Relaxed structures from a DFT study of a free-standing (101) film of 6 cation layers cut from tetragonal (P42/nmc) HfO2; indexed on a 3.6 × 3.6 × 5.2 Å cell, with 2 H2O taken up on each face, doped with 2 La for Hf and 1 O vacancy per 45 Å² cell

They can include metastable forms, forms that only their symmetry keeps from distorting, and reference structures, such as a clean host or a free molecule. Many lattices were held, and may come from another functional. Learned potentials proposed many of the starting structures, and made any amorphous part.

A film (8 H, 22 Hf, 2 La and 51 O atoms), relaxed in r2SCAN+rVV10:
83
Lattice="7.1306 0 0 3.5653 6.2695 0 0 0 34.5" pbc="T T F"
H 1.371 1.74 7.004
H 5.112 0.631 7.198
O 5.737 1.153 7.708
O 1.863 2.08 7.754
H 6.928 0.301 7.964
H 8.904 3.483 8.094
O 4.125 6.086 8.446
O 8.821 4.367 8.63
O 5.21 3.619 8.966
O 3.56 0.227 9.143
Hf 6.939 4.503 9.536
Hf 1.741 1.149 9.585
Hf 5.073 1.608 9.604
Hf 3.488 4.628 9.792
O 7.134 2.307 10.051
O 3.192 2.595 10.141
O 5.279 5.523 10.611
O 9.462 6.134 10.63
O 7.591 4.414 11.404
O 5.118 2.036 11.711
O 1.714 1.45 11.79
O 3.519 4.435 12.088
Hf 7.051 2.544 12.239
Hf 3.326 2.425 12.55
Hf 8.899 5.517 12.615
Hf 5.142 5.752 12.684
O 3.557 0.262 13.055
O 6.977 0.646 13.199
O 5.809 3.802 13.396
O 8.595 3.429 13.473
O 3.596 2.635 14.572
O 9.186 5.581 14.772
O 5.14 5.783 14.77
Hf 5.317 3.653 15.399
La 3.638 0.399 15.562
Hf 9.049 3.655 15.671
Hf 7.148 0.291 15.797
O 7.139 4.243 15.801
O 5.701 1.743 16.061
O 1.593 1.714 16.377
O 3.71 4.479 16.371
O 8.823 4.238 17.723
O 7.195 0.264 17.819
O 3.483 0.233 17.876
O 5.469 3.928 18.103
Hf 1.808 1.392 18.561
La 5.379 1.618 18.723
Hf 3.574 4.645 18.802
Hf 7.177 4.673 18.917
O 3.303 2.631 19.019
O 7.49 2.551 19.421
O 5.304 5.978 19.667
O 8.942 5.694 19.806
O 3.791 4.444 20.864
O 6.869 4.433 20.956
O 2.035 1.655 21.239
O 5.401 1.839 21.228
Hf 7.392 2.565 21.69
Hf 5.436 5.765 21.754
Hf 9.075 5.844 21.83
Hf 3.654 2.678 21.981
O 7.243 0.466 22.337
O 8.989 3.921 22.477
O 3.724 0.195 22.551
O 5.048 4.027 22.922
O 7.255 2.686 23.749
O 3.146 2.3 23.911
O 9.235 5.845 24.221
O 5.342 6.128 24.456
Hf 8.971 3.768 24.63
Hf 3.807 0.506 24.829
Hf 5.512 3.886 24.822
Hf 7.183 0.905 24.865
O 5.359 1.914 25.28
O 7.262 4.712 25.373
O 3.646 4.107 25.75
O 8.368 2.293 25.988
H 3.563 4.943 26.344
H 1.982 1.826 26.477
O 6.951 0.081 26.726
O 3.245 0.911 26.735
H 3.906 1.396 27.238
H 7.377 0.46 27.496

A film (8 H, 22 Hf, 2 La and 51 O atoms), relaxed in r2SCAN+rVV10:
83
Lattice="7.1306 0 0 3.5653 6.2695 0 0 0 34.9" pbc="T T F"
H 1.839 1.559 7.012
H 5.098 0.595 7.296
O 5.759 1.1 7.779
O 2.159 1.951 7.826
H 7.059 0.179 8.051
H 1.918 3.364 8.218
O 4.233 5.988 8.544
O 8.949 4.188 8.819
O 3.676 0.091 9.249
O 5.286 3.575 9.171
Hf 1.832 1.108 9.662
Hf 5.211 1.515 9.677
Hf 7.052 4.391 9.717
Hf 3.617 4.518 9.932
O 7.241 2.181 9.968
O 3.34 2.406 10.401
O 9.499 6.057 10.618
O 5.356 5.619 10.803
O 7.593 4.225 11.599
O 5.331 1.818 12.037
O 3.584 4.39 12.031
O 1.629 1.577 12.271
Hf 8.899 5.677 12.504
Hf 3.448 2.43 12.716
Hf 7.066 2.625 12.839
Hf 5.127 5.786 12.892
O 3.589 0.223 13.15
O 5.658 3.949 13.504
O 8.906 3.875 13.64
O 6.827 0.221 13.656
O 3.56 2.385 14.798
O 7.262 2.396 14.922
O 5.353 6.104 15.068
Hf 8.986 3.565 15.619
La 5.452 3.741 15.833
O 7.599 4.952 15.908
Hf 3.473 0.614 16.015
Hf 7.266 0.62 15.977
O 3.293 4.832 16.28
O 5.322 1.349 16.612
O 1.874 1.821 16.73
O 3.273 0.173 17.981
O 7.264 0.585 18.001
O 5.671 3.627 18.242
O 8.551 3.642 18.559
Hf 5.434 1.546 18.839
La 3.508 4.663 19.014
Hf 1.744 1.596 19.081
Hf 7.058 4.818 19.246
O 3.666 2.314 19.415
O 6.992 1.98 20.002
O 5.363 5.986 19.968
O 8.67 6.066 19.993
O 6.712 4.328 21.164
O 3.492 4.634 21.303
O 1.948 1.837 21.35
O 5.248 1.828 21.957
Hf 5.351 5.785 22.039
Hf 7.251 2.579 22.075
Hf 9.029 5.968 22.197
Hf 3.515 2.796 22.309
O 7.271 0.536 22.734
O 8.766 3.996 22.828
O 3.524 0.082 22.875
O 4.924 4.144 23.255
O 7.082 2.755 24.143
O 2.948 2.309 24.174
O 9.111 5.943 24.468
Hf 8.821 3.836 24.949
O 5.202 6.166 24.97
Hf 3.666 0.577 25.17
Hf 7.047 0.972 25.24
Hf 5.413 3.973 25.159
O 5.191 1.994 25.622
O 7.177 4.793 25.725
O 3.497 4.153 26.039
O 8.236 2.359 26.339
H 3.391 4.968 26.648
H 1.852 1.897 26.829
O 6.693 0.115 27.06
O 3.132 0.996 27.079
H 3.806 1.507 27.538
H 6.993 0.493 27.888

A film (8 H, 22 Hf, 2 La and 51 O atoms), relaxed in r2SCAN+rVV10:
83
Lattice="7.1306 0 0 3.5653 6.2695 0 0 0 34.2" pbc="T T F"
H 1.484 1.794 7.019
H 5.148 0.603 7.202
O 5.74 1.196 7.673
O 1.932 2.153 7.787
H 7.028 0.343 7.956
H 8.947 3.532 8.117
O 4.218 6.144 8.431
O 8.875 4.416 8.663
O 5.292 3.7 8.942
O 3.615 0.275 9.205
Hf 5.149 1.691 9.549
Hf 1.805 1.193 9.609
Hf 7.02 4.544 9.619
Hf 3.561 4.663 9.783
O 7.141 2.406 10.087
O 3.309 2.644 10.153
O 9.594 6.256 10.48
O 5.341 5.527 10.636
O 7.754 4.472 11.503
O 1.735 1.519 11.699
O 5.118 1.829 11.857
O 3.411 4.515 12.077
Hf 7.065 2.606 12.326
Hf 8.926 5.984 12.435
Hf 3.256 2.528 12.574
Hf 5.182 5.781 12.697
O 3.492 0.381 13.094
O 7.084 0.651 13.178
O 5.817 3.899 13.323
O 8.492 2.956 13.713
O 3.598 2.821 14.604
O 9.115 5.489 14.557
O 5.198 5.788 14.78
O 5.847 1.855 15.25
La 3.721 0.544 15.524
Hf 5.311 3.754 15.47
Hf 7.106 0.382 15.615
Hf 9.016 3.661 15.593
O 7.152 4.438 16.052
O 1.503 1.637 16.377
O 3.625 4.643 16.375
O 6.205 0.34 17.462
O 5.229 3.235 17.647
O 8.974 3.651 17.778
O 3.626 0.73 17.893
Hf 1.904 1.673 18.523
La 6.956 4.643 18.563
Hf 3.385 4.774 18.606
O 4.971 5.971 18.651
Hf 5.257 1.567 18.824
O 7.205 2.227 19.349
O 3.472 2.729 19.47
O 8.906 5.749 19.649
O 3.784 4.782 20.801
O 1.956 1.374 20.937
O 6.518 4.303 20.873
O 5.301 1.688 21.05
Hf 7.305 2.493 21.468
Hf 3.548 2.743 21.6
Hf 9.139 5.819 21.674
Hf 5.393 5.686 21.945
O 8.895 3.801 22.1
O 7.188 0.549 22.382
O 7.315 6.21 22.451
O 4.804 3.835 22.838
O 2.945 2.09 23.574
O 7.134 2.721 23.566
O 9.251 5.655 24.017
O 5.304 5.933 24.135
Hf 8.936 3.615 24.387
Hf 3.789 0.37 24.579
Hf 7.133 0.832 24.593
Hf 5.497 3.738 24.675
O 5.304 1.741 25.047
O 7.236 4.632 25.219
O 3.599 3.873 25.562
O 8.293 2.167 25.743
H 3.517 4.756 26.094
H 1.928 1.679 26.219
O 10.569 6.167 26.422
O 3.118 0.822 26.472
H 3.743 1.346 26.98
H 0.344 0.247 27.181
